When Tb4N2Se3 (space group C2/m) is calculated with PBEsol+D3, the total hyperbolic bandwidth is 310 cm-1 and the frequency of the lowest-lying optical mode is 74 cm-1.